First-principles data

When BaAgZnIn in R3m is calculated with PBEsol, the theoretical energy gap is 0.00 eV. We ran PBEsol on HfNi<sub>2</sub>As<sub>2</sub> in P-3m1 and found that its volume per atom is 15.6 A^3/atom.